Calculated properties

With r²SCAN, we obtain for monoclinic Cs2PdIClBr2 in Pm a V/N of 42.9 Å^3/atom.

Calculations on hexagonal BaAl2Ga2O7 in P63/m (pressure: 3 GPa) with r2SCAN+rVV10+SOC yield a V/N of 11.9 Å^3/atom.